{"formula": "aluminium antimonide (AlSb)", "case": "Ta_Al", "xc": "r²SCAN+rVV10 with HSE06 band edges", "remark": "spin-orbit coupling matters here, and is left out; less sure for a partly filled d or f shell; a charge may not be stable", "transition level above valence band (+2/+1) [eV]": 0.09, "transition level below conduction band (+2/+1) [eV]": 1.67, "transition level above valence band (0/-1) [eV]": 1.65, "transition level below conduction band (0/-1) [eV]": 0.11, "transition level above valence band (-1/-2) [eV]": 1.71, "transition level below conduction band (-1/-2) [eV]": 0.04}
{"formula": "gaseous BBr2CH3", "xc": "ωB97X-D3(BJ)", "dipole moment [D]": 1.53}
{"formula": "fluorine-on-oxygen substitutional defect in amorphous indium-gallium-zinc oxide (In:Ga:Zn molar ratio of 3:1:2)", "case": "charge -1, as a fluoride ion, with two electrons trapped near it, with F bonded to In at 2.16 Å, In at 2.26 Å, In at 2.39 Å", "xc": "r²SCAN", "remark": "a learned potential made the glass; in a larger cell the conduction band may take its electrons", "highest harmonic wavenumber of the defect's atoms, with the host held [cm-1]": 348, "Bader charge of that F [e]": -0.81}
{"formula": "bare (100) face of TiN vs. amorphous SiO2 with 4.1 OH per nm²", "case": "initial uptake of MoO2Br2 after the inhibitor bis(dimethylamino)dimethylsilane (100 Pa; a full layer wherever it stays), partial pressure of the precursor: 10 Pa", "xc": "transition-state theory on rev-vdW-DF2//r²SCAN+rVV10 (no better than guessing on published processes)", "remark": "this method missed its lab check on sticking probabilities; first steps on ideal surfaces, not a film's selectivity; one patch of a glass that a learned potential made; the slab has a lower form; this approach missed its lab check on selectivity", "log10 of the uptake rate on TiN(100) over that on SiO2 (250 °C)": 7.2}
{"formula": "the reaction RuO(dmpd)* → RuO* + dmpd* on Ru(0001)", "case": "dmpd: 2,4-dimethylpentadienyl", "xc": "optB88-vdW//rev-vdW-DF2", "remark": "the same calculation in rev-vdW-DF2 missed its lab check; the barrier may be far too high, as the path may not begin at the reactant's lowest pose; an earlier saddle may be higher", "activation barrier from the adsorbed reactant [eV]": 1.03}
{"formula": "the gas-phase dissociation TiCp(OH) → Ti(OH) + Cp", "xc": "B2GP-PLYP-D3(BJ)//ωB97X-D3(BJ)", "remark": "not checked against measurements; a ground state's spin is unsure", "bond dissociation energy at 0 K [eV]": 4.67}
{"formula": "gas-phase bond fission of BeI2 yielding BeI + I", "xc": "ωB97M-V//ωB97X-D3(BJ)", "remark": "not checked against measurements", "bond dissociation energy at 0 K [eV]": 4.03}
{"formula": "Sr-Ti co-doped wurtzite GaN with 12.5% Sr and 12.5% Ti on the cation sites", "case": "unstressed single-domain crystal, disorder represented by a single Ga36Sr6Ti6N48 quasirandom cell", "xc": "LDA", "remark": "the same calculation in r2SCAN+rVV10 missed its lab check", "piezoelectric constant d33 [pm/V]": 5.1, "piezoelectric constant d31 [pm/V]": -2.2, "piezoelectric constant d15 [pm/V]": -4.6, "piezoelectric constant d33,f of a clamped film (along c) [pm/V]": 3.39}